Calculated properties

At the CHGNet 0.3.0 (machine-learned potential) level, RbHgF3 (Pm-3m, no. 221) (biaxially strained by +2% in the (001) plane) shows an E_strain of 3.316 meV atom⁻¹ and an average in-plane stress (tensile positive) of 1.446 GPa.

According to PET-OMAD-S (machine-learned potential), Rb3TiF7 (P4/mbm, no. 127) ([100] axis strained uniaxially by -1.5%) has an E_strain of 0.199 meV atom⁻¹ and a σ_uniaxial (tensile > 0) of -0.257 GPa.

At the rigid-ion Morse (force field) level, akimotoite (MgSiO3) (biaxially strained by -1.5% in the (0001) plane) shows an E_strain of 6.510 meV atom⁻¹ and an average in-plane stress (tensile positive) of -7.747 GPa.

At the GGA-PBEsol level, Mg4SnGeSi2O12 (P1, no. 1) (biaxially strained by +1% in the (100) plane) shows an E_strain of 0.896 meV atom⁻¹ and an average in-plane stress (tensile positive) of 1.469 GPa.

At the DFT-LDA level, PbSnSSe (Pmm2, no. 25) (biaxially strained by -1.5% in the (001) plane) shows an E_strain of 4.117 meV atom⁻¹ and an average in-plane stress (tensile positive) of -1.745 GPa.

At the GGA-PBE level, Ga3AlSb4 (R3m, no. 160) (shear strain of +1.12% between the [0001] and [1-100] directions) shows an E_strain of 0.288 meV atom⁻¹ and a tangential stress of 0.281 GPa.

At the CHGNet 0.3.0 (machine-learned potential) level, Al12As9SbP2 (Pm, no. 6) (biaxially strained by -1.2% in the (010) plane) shows an E_strain of 1.140 meV atom⁻¹ and an average in-plane stress (tensile positive) of -0.641 GPa.

According to GGA-PBEsol, In2Al3As4Sb (R3m, no. 160) (+1.6% [11-20] uniaxial strain, lateral dimensions fixed) has an E_strain of 2.168 meV atom⁻¹ and a σ_uniaxial (tensile > 0) of 1.658 GPa.